| Compound | Theory | Remark | Barrier to pass through the sheet from where it lands [eV] |
|---|---|---|---|
| single Nb atom on freestanding pristine monolayer 1T-ZrS2 | rev-vdW-DF2 on r²SCAN+rVV10 geometries | not checked against measurements | 2.22 |
| one Bi atom on free-standing monolayer 1H-MoS2 with a 21.8° tilt boundary of pentagons and heptagons, with Mo-Mo bonds | RPBE on r²SCAN+rVV10 geometries | not checked against measurements | 3.94 |